Within RPBE, α-cristobalite SiO2 [P41212] (remark: doubtful: it includes the strain energy of another functional's geometry) is found to have a total energy with respect to the C2221 structure of -0.17 meV/atom.